crystal	symmetry	functional	result
InCu₂Mg	P6₃/mmc, no. 194	PBEsol	stiffness matrix element C33 164.5 GPa; stiffness matrix element C44 35.07 GPa; ν_H 0.302; longitudinal acoustic velocity (polycrystalline average) 4.605 km/s; aggregate shear-wave velocity V_S 2.451 km/s; θ_D^el 321.9 K
Cu₅Ag	P4/mmm, no. 123	r2SCAN	stiffness matrix element C33 158.6 GPa; stiffness matrix element C44 79.23 GPa; ν_H 0.369; longitudinal acoustic velocity (polycrystalline average) 4.644 km/s; aggregate shear-wave velocity V_S 2.118 km/s; θ_D^el 306.6 K
PtCuCaGe₂	I4̄m2, no. 119	PBEsol	stiffness matrix element C33 160.2 GPa; stiffness matrix element C44 27.45 GPa; ν_H 0.368; longitudinal acoustic velocity (polycrystalline average) 4.057 km/s; aggregate shear-wave velocity V_S 1.854 km/s; θ_D^el 238.2 K
ZnFeTi₄	P4/mmm, no. 123	PBEsol	stiffness matrix element C33 169.7 GPa; stiffness matrix element C44 79.45 GPa; ν_H 0.308; longitudinal acoustic velocity (polycrystalline average) 6.147 km/s; aggregate shear-wave velocity V_S 3.237 km/s; θ_D^el 440.1 K
Cu₃Co₂Zr₃	P6̄2m, no. 189	PBEsol	stiffness matrix element C33 188.3 GPa; stiffness matrix element C44 63.74 GPa; ν_H 0.349; longitudinal acoustic velocity (polycrystalline average) 5.131 km/s; aggregate shear-wave velocity V_S 2.471 km/s; θ_D^el 333.8 K
Pt₆ScMg₈	R3̄, no. 148	PBEsol	stiffness matrix element C33 167.0 GPa; stiffness matrix element C44 38.29 GPa; ν_H 0.316; longitudinal acoustic velocity (polycrystalline average) 4.197 km/s; aggregate shear-wave velocity V_S 2.179 km/s; θ_D^el 274.7 K
V4MoRh5	P4/mmm	PBEsol	stiffness matrix element C33 426.7 GPa; stiffness matrix element C44 146.0 GPa; ν_H 0.302
GaZr₂	I4/mcm, no. 140	PBEsol	stiffness matrix element C33 169.2 GPa; stiffness matrix element C44 83.43 GPa; ν_H 0.289; longitudinal acoustic velocity (polycrystalline average) 5.175 km/s; aggregate shear-wave velocity V_S 2.817 km/s; θ_D^el 346.3 K
Mo₅VNb₂	I4/mmm, no. 139	PBEsol	stiffness matrix element C33 433.5 GPa; stiffness matrix element C44 77.39 GPa; ν_H 0.321
Pb₄GeTe₅	I4, no. 79	PBEsol	stiffness matrix element C33 100.7 GPa; stiffness matrix element C44 12.48 GPa; ν_H 0.250; longitudinal acoustic velocity (polycrystalline average) 3.090 km/s; aggregate shear-wave velocity V_S 1.784 km/s; θ_D^el 185.5 K
VTa₆C₇	R3̄m, no. 166	PBEsol	stiffness matrix element C33 575.2 GPa; stiffness matrix element C44 270.8 GPa; ν_H 0.224
InSc₂N	P6₃/mmc, no. 194	PBEsol	stiffness matrix element C33 209.2 GPa; stiffness matrix element C44 63.00 GPa; ν_H 0.231; longitudinal acoustic velocity (polycrystalline average) 6.110 km/s; aggregate shear-wave velocity V_S 3.616 km/s; θ_D^el 466.3 K
Al₂Co₃Mo	P4/mmm, no. 123	PBEsol	stiffness matrix element C33 332.1 GPa; stiffness matrix element C44 171.9 GPa; ν_H 0.246; longitudinal acoustic velocity (polycrystalline average) 7.215 km/s; aggregate shear-wave velocity V_S 4.188 km/s; θ_D^el 610.6 K
Y3Sb2Te	P-3m1	PBEsol	stiffness matrix element C33 95.50 GPa; stiffness matrix element C44 57.10 GPa; ν_H 0.256; longitudinal acoustic velocity (polycrystalline average) 4.336 km/s; aggregate shear-wave velocity V_S 2.485 km/s; θ_D^el 268.9 K
PdSrSb	P6₃/mmc, no. 194	PBEsol	stiffness matrix element C33 64.07 GPa; stiffness matrix element C44 24.82 GPa; ν_H 0.318; longitudinal acoustic velocity (polycrystalline average) 3.791 km/s; aggregate shear-wave velocity V_S 1.960 km/s; θ_D^el 219.0 K
TaIrRhZn	I-4m2	HSE06	stiffness matrix element C33 372.1 GPa; stiffness matrix element C44 137.4 GPa; ν_H 0.314
TaSc₈	I4/mmm, no. 139	PBEsol	stiffness matrix element C33 82.71 GPa; stiffness matrix element C44 41.25 GPa; ν_H 0.304; longitudinal acoustic velocity (polycrystalline average) 4.759 km/s; aggregate shear-wave velocity V_S 2.525 km/s; θ_D^el 297.5 K
NiRhTi₂Sb₂	R3m, no. 160	PBEsol	stiffness matrix element C33 229.1 GPa; stiffness matrix element C44 63.13 GPa; ν_H 0.323; longitudinal acoustic velocity (polycrystalline average) 5.378 km/s; aggregate shear-wave velocity V_S 2.751 km/s; θ_D^el 351.5 K
PtIrYSi₂	P4/nmm, no. 129	PBEsol	stiffness matrix element C33 268.7 GPa; stiffness matrix element C44 80.41 GPa; ν_H 0.312; longitudinal acoustic velocity (polycrystalline average) 5.227 km/s; aggregate shear-wave velocity V_S 2.733 km/s; θ_D^el 357.2 K
Nb2CuAl3	P63/mmc	HISS	stiffness matrix element C33 367.8 GPa; stiffness matrix element C44 127.2 GPa; ν_H 0.192
La₄Ba₂As₃N₂	I4/mmm, no. 139	PBEsol	stiffness matrix element C33 92.07 GPa; stiffness matrix element C44 18.79 GPa; ν_H 0.292; longitudinal acoustic velocity (polycrystalline average) 3.999 km/s; aggregate shear-wave velocity V_S 2.167 km/s; θ_D^el 239.1 K
Y₂CSe	R3̄m, no. 166	PBEsol	stiffness matrix element C33 194.6 GPa; stiffness matrix element C44 80.03 GPa; ν_H 0.218; longitudinal acoustic velocity (polycrystalline average) 5.918 km/s; aggregate shear-wave velocity V_S 3.554 km/s; θ_D^el 434.9 K
Au2CuSn	R3m	PBEsol	stiffness matrix element C33 124.4 GPa; stiffness matrix element C44 12.85 GPa; ν_H 0.451
TiTe₄	P4/mcc, no. 124	PBEsol	stiffness matrix element C33 43.02 GPa; stiffness matrix element C44 17.52 GPa; ν_H 0.241; longitudinal acoustic velocity (polycrystalline average) 3.155 km/s; aggregate shear-wave velocity V_S 1.844 km/s; θ_D^el 201.2 K
Fe2P-type Pd₂Ge	-	r2SCAN	stiffness matrix element C33 164.5 GPa; stiffness matrix element C44 81.97 GPa; ν_H 0.389; longitudinal acoustic velocity (polycrystalline average) 4.580 km/s; aggregate shear-wave velocity V_S 1.952 km/s; θ_D^el 266.2 K
Ti6PtTe2	P-62m	PBEsol	stiffness matrix element C33 190.8 GPa; stiffness matrix element C44 62.99 GPa; ν_H 0.315; longitudinal acoustic velocity (polycrystalline average) 5.251 km/s; aggregate shear-wave velocity V_S 2.730 km/s; θ_D^el 349.8 K
Pt₃YP	I4mm, no. 107	PBEsol	stiffness matrix element C33 328.5 GPa; stiffness matrix element C44 70.68 GPa; ν_H 0.337; longitudinal acoustic velocity (polycrystalline average) 4.548 km/s; aggregate shear-wave velocity V_S 2.258 km/s; θ_D^el 293.5 K
Sc2AuGa3	P3m1	PBEsol	stiffness matrix element C33 135.2 GPa; stiffness matrix element C44 68.33 GPa; ν_H 0.255; longitudinal acoustic velocity (polycrystalline average) 4.751 km/s; aggregate shear-wave velocity V_S 2.724 km/s; θ_D^el 344.8 K
AlZr₂Sc	P4/mmm, no. 123	HSE12	stiffness matrix element C33 132.9 GPa; stiffness matrix element C44 65.79 GPa; ν_H 0.277
ZnPd₃Sr₂Si₄	P4̄m2, no. 115	PBEsol	stiffness matrix element C33 148.1 GPa; stiffness matrix element C44 55.45 GPa; ν_H 0.317
Pt₅Ru	P4/mmm, no. 123	PBEsol	stiffness matrix element C33 401.9 GPa; stiffness matrix element C44 100.8 GPa; ν_H 0.348; longitudinal acoustic velocity (polycrystalline average) 4.617 km/s; aggregate shear-wave velocity V_S 2.230 km/s; θ_D^el 304.4 K
NiSeS	R3̄m, no. 166	rVV10	stiffness matrix element C33 58.41 GPa; stiffness matrix element C44 14.44 GPa; ν_H 0.352